{"compound": "ZrNbNO3", "space_group": "P21", "method": "DFT-PBEsol", "computed Eg (direct) [eV]": 2.615}
{"compound": "Sb3Te4Y8", "space_group": "C2/m", "method": "DFT (LDA)", "electronic density of states near the Fermi level (within about 0.4 eV) [states/eV per atom]": 0.495}
{"compound": "ordered TaWS1.5Se2.5", "space_group": "Pm", "system": "neutral point defect V_W (next to 1 S and 5 Se), 24-atom supercell, elemental reference states", "method": "HSE06+D3(BJ)", "remark": "doubtful: it includes the strain energy of another functional's geometry", "formation energy [eV]": 5.42}
{"compound": "Ni3Fe2Cu3", "space_group": "Cmmm", "method": "DFT-r2SCAN", "Poisson's ratio (Voigt–Reuss–Hill average)": 0.336, "longitudinal sound speed in the polycrystalline material [km s⁻¹]": 5.561, "vt (polycrystal) [km s⁻¹]": 2.763, "Debye temperature (elastic) [K]": 411.6}
{"compound": "TaTiMoAl8Ni", "space_group": "P3m1", "method": "DFT-r2SCAN", "formation energy [eV per atom]": -0.32}
{"compound": "AlSi2Zr2(010) surface", "space_group": "C2/c", "system": "t_film = 5.2 Å", "method": "DFT-HSE06", "remark": "doubtful: the k-mesh, or the interpolation on it, may be too coarse", "WF [eV]": 3.87}
{"compound": "BiO3V(100) surface", "space_group": "Pnma", "system": "t_film = 5.6 Å", "method": "DFT-HSE06", "total magnetic moment per atom [Bohr magnetons per atom]": 0.20}
{"compound": "HgRhF6", "space_group": "R-3", "system": "Au substituting for Hg, 1 in 4", "method": "DFT-HSE06", "remark": "doubtful: the run may have ended in a false, metastable or unconverged electronic or spin state", "computed largest eigenvalue gap in the neighborhood of the Fermi level [eV]": 1.354, "computed energy gap between occupied and unoccupied states [eV]": 0.000}
{"compound": "Ti4GaN2", "space_group": "Cmcm", "system": "Ge substituting for Ga, 1 in 6", "method": "DFT-r2SCAN", "electronic density of states near the Fermi level (within about 0.4 eV) [states/eV per atom]": 0.451}
{"compound": "CrP4Si4", "space_group": "P1", "system": "point defect Se_P (site 1 of 4), site fraction 1/16", "method": "DFT-r2SCAN", "electronic density of states near the Fermi level (within about 0.4 eV) [states/eV per atom]": 0.202, "cell spin magnetic moment [μB]": 7, "largest local magnetic moment (spin contribution) [μB]": 2.316}
{"compound": "CaCuGa2Pd(100) surface", "space_group": "I-4m2", "system": "t_film = 8.5 Å", "method": "DFT-r2SCAN", "average distance from each atom to its closest neighbor [angstrom]": 2.560, "separation of the film's two opposite outermost atomic planes [angstrom]": 6.853, "separation of the closest pair of atoms [angstrom]": 2.440}
{"compound": "SSe9Sn3Ti2", "space_group": "P1", "system": "neutral point defect V_Sn (site 2 of 3), 30-atom supercell, elemental reference states", "method": "optB88-vdW", "remark": "doubtful: it includes the strain energy of another functional's geometry", "formation energy [eV]": 2.71}
{"compound": "MgPb2SnTe4", "space_group": "P2/m", "system": "neutral point defect Mg_i, 32-atom supercell, elemental reference states", "method": "TM", "remark": "doubtful: it includes the strain energy of another functional's geometry", "formation energy [eV]": 0.77}
{"compound": "ordered BaSe0.25Te0.75", "space_group": "Cmmm", "method": "DFT-PBEsol", "remark": "doubtful", "electron effective mass [mₑ]": 0.36}
{"compound": "RuSiTi(010) surface", "space_group": "Pnma", "system": "t_film = 5.9 Å", "method": "r2SCAN+D3(BJ)+SOC", "electronic density of states near the Fermi level (within about 0.2 eV) [states/eV per atom]": 0.681}
{"compound": "NSb2Sr4", "system": "(100)-cut slab, ~10 Å thick, indexed on the ordered crystal's axes, outermost Sb replaced by As", "method": "DFT-PBEsol", "average distance from each atom to its closest neighbor [angstrom]": 2.788, "thickness d from the bottommost to the topmost atom [angstrom]": 7.820, "nearest-neighbor distance between a substituted site and the rest of the film [angstrom]": 3.099}